According to DFT (r2SCAN), half-Heusler NbCoSn(210) (spin polarization neglected) has a surface energy of 2.47 J/m2.

At the r²SCAN+rVV10 level, MgIn$_2$SnN$_4$(102) (space group I-4, no. 82) shows a surface energy of 1.88 J/m2.

At the DFT (r2SCAN) level, the (001) surface of MnGa6 (space group P21/m) shows a surface energy of 0.70 J/m2.

At the r²SCAN+U level, Ni$_3$Mn$_3$V$_4$O$_{16}$(110) (space group C222$_1$, no. 20) shows a surface energy of 0.89 J/m2.

According to r²SCAN+D4, the (01-12) surface of AlTe3 (space group P-3m1) (remark: perhaps lowered by a distortion) has a surface energy of 0.18 J/m2.

According to DFT (r2SCAN), Li$_8$HgSn$_{11}$Br$_{32}$(001) (space group C2/m, no. 12) (remark: may be polar) has a surface energy of 0.14 J/m2.

According to DFT (r2SCAN), Zr$_4$W$_3$Mo$_3$Re$_2$(10-11) (space group R-3m, no. 166) has a surface energy of 2.98 J/m2.

At the DFT (r2SCAN) level, Rb$_2$LiLaH$_6$(110) (space group Fm-3m, no. 225) (remark: perhaps lowered by a distortion) shows a surface energy of 0.19 J/m2.

At the r²SCAN+rVV10 level, the (10-10) surface of CsAgTe (space group R-3) (remark: perhaps lowered by a distortion) shows a surface energy of 0.27 J/m2.

According to DFT (r2SCAN), diiron nickel tetraoxide(110) (space group P4$_1$22, no. 91) (remark: may be polar) has a surface energy of 1.56 J/m2.

At the DFT (r2SCAN) level, Sc$_4$MgCu$_3$(100) (space group Im-3m, no. 229) shows a surface energy of 1.41 J/m2.

At the DFT (r2SCAN) level, ScNi$_3$Cu$_2$(201) (space group Cmmm, no. 65) (spin polarization neglected) shows a surface energy of 1.90 J/m2.

According to DFT (r2SCAN), the (010) face of Sr$_5$O$_2$(AsO$_3$)(AsO$_4$) (space group P1, no. 1) (remark: perhaps lowered by a distortion) has a surface energy of 0.58 J/m2.

At the DFT (r2SCAN) level, the (10-17) surface of TlScO3 (space group R-3) shows a surface energy of 1.04 J/m2.

At the DFT (r2SCAN) level, HfBe$_2$(0001) (space group P6/mmm, no. 191) shows a surface energy of 2.50 J/m2.

At the r²SCAN+rVV10 level, PbSn$_2$Te$_4$(0001) (space group R3m, no. 160) shows a surface energy of 0.19 J/m2.

At the DFT (r2SCAN) level, the (100) surface of Co21Ga2B6 (space group Fm-3m) shows a surface energy of 2.38 J/m2.

According to DFT (r2SCAN), chalcopyrite CuBSe$_2$(102) has a surface energy of 0.38 J/m2.

At the DFT (r2SCAN) level, the (01-14) surface of NiCu4Ge (space group P-3m1) (no spin) shows a surface energy of 1.41 J/m2.

At the DFT (r2SCAN) level, the (100) surface of NbO (space group Pm-3m) shows a surface energy of 1.67 J/m2.

At the DFT (r2SCAN) level, Na$_8$Bi$_3$Nb$_5$O$_{24}$(0001) (space group R3, no. 146) shows a surface energy of 0.42 J/m2.

According to DFT (r2SCAN), TlSr$_{16}$Bi$_8$Sc$_6$RhO$_{48}$(110) (space group P-1, no. 2) (remark: may be polar) has a surface energy of 1.15 J/m2.

According to DFT (r2SCAN), NiSn(510) (space group C2/m, no. 12) (spin polarization neglected) has a surface energy of 1.10 J/m2.

At the DFT (r2SCAN) level, the (0001) surface of Pd9Ti12Se8S16 (space group R-3m) shows a surface energy of 0.27 J/m2.

According to r²SCAN+rVV10, ordered Rb$_{0.5}$K$_{0.5}$Sn(211) (space group I4$_1$/acd, no. 142) (remark: perhaps lowered by a distortion) has a surface energy of 0.36 J/m2.

According to DFT (r2SCAN), LaBeB$_3$O$_7$(010) (space group Pc, no. 7) has a surface energy of 1.36 J/m2.

According to r²SCAN+D4, the (001) surface of Bi2O2Te (space group I4/mmm) has a surface energy of 0.59 J/m2.

At the DFT (r2SCAN) level, Rb$_2$BrClF$_8$(101) (space group Immm, no. 71) shows a surface energy of 0.17 J/m2.

According to DFT (r2SCAN), Nb$_{12}$InPbSi$_4$C$_6$(0001) (space group P-6, no. 174) has a surface energy of 1.61 J/m2.

According to DFT (r2SCAN), Y$_7$Rh$_2$Te$_2$(001) (space group Imm2, no. 44) has a surface energy of 0.87 J/m2.

According to DFT (r2SCAN), Zr$_3$Ru$_2$OsB$_3$(102) (space group Amm2, no. 38) has a surface energy of 2.74 J/m2.

According to DFT (r2SCAN), BaAg$_2$Al$_3$(21-30) (space group P6/mmm, no. 191) has a surface energy of 0.84 J/m2.